Compound & Functional & Remark & Result \\
\hline
cubic FeCo (110) with a ferroelectric orthorhombic HfO$_2$ (110) overlayer & r2SCAN+rVV10 & this method missed its lab check & zero-frequency relative permittivity of the film in the normal direction 20.8 \\
CaF2-type NiSi$_2$ (110) with a cubic Ir (110) overlayer & r2SCAN+rVV10 & - & ideal work of separation (W$_{sep}$) 4.99 J/m^2; d$_{min}$ (film–substrate) 2.46 Å; contact potential difference Φ(film) − Φ(substrate) 0.44 eV \\
tetragonal PrOCl (001) with a rhombohedral CdCN$_2$ (01$\bar{1}$2) overlayer & r2SCAN+rVV10 & - & ideal work of separation (W$_{sep}$) 0.30 J/m^2; d$_{min}$ (film–substrate) 2.94 Å; potential step due to the interface dipole 0.09 eV \\
Ga$_2$AsP (001)–ZrOs interface & r²SCAN & - & areal energy density of the interface 0.82 J/m^2 \\
CuZn(110) on N-ended TaN(11−21) (ε-TaN structure) & r2SCAN+rVV10 & - & separation work 2.10 J/m^2; W$_{ad}$ (capped at 2γ_metal) 2.10 J/m^2; wetting angle θ 73 degrees; equilibrium interface separation d$_{eq}$ 1.27 Å \\
scheelite-type SrZnF$_4$ (001) with a rhombohedral Bi$_2$Te$_3$ (0001) overlayer & r2SCAN+rVV10 & - & ideal work of separation (W$_{sep}$) 0.25 J/m^2; d$_{min}$ (film–substrate) 3.13 Å; potential step due to the interface dipole -0.26 eV \\
AlGaN$_2$ (0001)–MoIr$_3$ interface & r²SCAN & - & areal energy density of the interface 1.70 J/m^2 \\
Ni (111) bonded to Zr-terminated orthorhombic perovskite-structured CaZrO$_3$ (010) & r2SCAN+rVV10 & - & equilibrium interface separation d$_{eq}$ 1.73 Å \\